- Zn2SnSiAs4 in I-42m, electrons: HSE06+SOC peak τ-scaled power factor σS²/τ at 600 K under the constraint abs(S) ≥ 100 μV K⁻¹ 14 ×10¹⁰ W/(m K² s), peak τ-scaled power factor σS²/τ at 900 K under the constraint abs(S) ≥ 100 μV K⁻¹ 29 ×10¹⁰ W/(m K² s)
- Ba3Fe2PtO9 in P63mc, at 600 K: r2SCAN+U lattice thermal conductivity 1.4 W/m-K, κ_L (isotopically pure) 1.4 W/m-K, κ_ph with boundary scattering for 100 nm grains 1.3 W/m-K, lattice thermal diffusivity 0.47 mm²/s, volumetric heat capacity at constant volume 2.98 MJ/(m³ K), C_v-weighted anharmonic phonon linewidth as % of frequency 7.5
- tetragonal barium silver oxide (BaAg2O2) in I41/amd, #141: r2SCAN meta-GGA electron polaron coupling constant α 3.32, polaron binding energy for electrons 93 meV, hole Fröhlich coupling constant 3.02, polaron binding energy E_p (holes) 88 meV, polaron effective mass m_p* (holes) 2.6 m_0, averaged LO-phonon energy E_LO 27 meV
- tetragonal hafnium iridium boride (Hf3Ir5B2) in P4/mbm, #127, free carriers (electrons): HSE06+SOC peak relaxation-time-normalized power factor at 600 K 0.0096 ×10¹⁰ W/(m K² s), peak relaxation-time-normalized power factor at 900 K 0.22 ×10¹⁰ W/(m K² s)